First-principles data

With r2SCAN+rVV10, we obtain for the band of the N-H stretch of NH bonded to two Si (2 modes per cell) on Si3N4 (amorphous, surface NH2: 4.3 nm⁻², surface NH: 4.3 nm⁻²) (1.2 nm² cell) (remark: one small patch, and a learned potential made the glass) a mean length of the stretching bonds of 1.011 Å and a Cartesian force constant between the bond's two atoms (along the bond) of 42.3 eV/Å².

With r2SCAN+rVV10, we obtain for the band of the O-H stretch of OH bonded to Ge (one mode per cell) at the reacting site after the step H2O(g) → OH* + H* (at the two atoms of one dimer (bare Ge and bare Ge)) on (2×1) Si(001) with H termination everywhere else (2.4 nm² cell) (remark: the product may have lower forms) a mean length of the stretching bonds of 0.963 Å and a Cartesian force constant between the bond's two atoms (along the bond) of 49.5 eV/Å².

With rev-vdW-DF2, we obtain for the band of the Si-N stretch of NH bonded to Hf and Si (mixed with the motion of the slab's own bonds; one mode per cell) at the reacting site after the step N-H* + HfCl4 → N-HfCl3* + HCl on (101) surface of α-cristobalite SiO2 with 4.9 NH2 groups per nm² (1.6 nm² cell) (remark: one of several forms of this termination; the product may have lower forms) a mean length of the stretching bonds of 1.705 Å.

Calculations on the band of the O-H stretch of hydrogen-bonded OH bonded to two Al (2 modes per cell) at the reacting site before the step O-H* + HfCl4 → O-HfCl3* + HCl on (0001)-oriented α-Al2O3 with a hydroxylated surface (15.3 bridging OH sites/nm²) (1.4 nm² cell) with r2SCAN+rVV10 yield a mean length of the stretching bonds of 0.973 Å, a Cartesian force constant between the bond's two atoms (along the bond) of 43.7 eV/Å² and a hydrogen-bond length from H to O of 2.08 Å.